Calculated properties

When LiCaSb in P4/nmm is calculated with PET-OMat-S+D3(BJ) (machine-learned potential), the C44 is 32.05 GPa, the Poisson's ratio νH in the Hill approximation is 0.200, the isotropic aggregate VP is 4.547 km s⁻¹, the S-wave velocity of the polycrystalline material is 2.784 km s⁻¹ and the θD^el is 318.6 K.
We ran PBEsol on In2NAs in P-4m2 and found that its lowest zone-center optical phonon frequency (negative if imaginary) is 70.02 cm-1.
We ran WC on TaNbN in P3m1 and found that its electronic density of states near the Fermi level (within about 0.2 eV) is 0.374 states/eV per atom and its mean magnitude of the group velocity on the Fermi surface is 6.453 10⁵ m/s.
When Na3AgO in Pm-3m (-1.6% biaxial strain in the (001) plane) is calculated with LDA, the elastic strain energy is 2.689 meV/atom and the ⟨σ∥⟩ (tension positive) is -1.439 GPa.
We ran PBE on tetragonal ZrO2 (remark: doubtful) and found that its mean nearest-neighbour (NN) spacing is 2.080 Å and its mean distance d_avg of the 4 nearest atoms from the Zr site is 2.080 Å.
We ran vdW-DF-cx on Zr3Sc in Pm-3m (+1.12% shear strain between [110] and [001]) (remark: doubtful: it includes the strain energy of another functional's geometry) and found that its elastic strain energy is 0.395 meV/atom.
We ran PBEsol on TiBiRu2O6 in R3 (+1% biaxial strain in the (11-20) plane) and found that its net spin moment is 0.10 μ_B/atom.
When TaNbC in P3m1 (+3% biaxial strain in the (11-20) plane, other dimensions held) is calculated with PBEsol, the total DOS at the Fermi energy is 0.261 states/eV per atom, the elastic strain energy is 42.27 meV/atom and the ⟨σ∥⟩ (tension positive) is 15.67 GPa.